DFT results

Ba<sub>4</sub>GeSiO<sub>4</sub> in Pmn2<sub>1</sub> by DFT (r2SCAN) → atomic volume 22.8 A^3/atom
InPaO<sub>4</sub> in I4<sub>1</sub>/amd by DFT (r2SCAN) → atomic volume 12.4 A^3/atom
Ti<sub>2</sub>FeSi<sub>2</sub> in C2/m by DFT (r2SCAN) → atomic volume 13.9 A^3/atom
Ba<sub>2</sub>VH<sub>6</sub> in Fm-3m by DFT (r2SCAN) → atomic volume 14.8 A^3/atom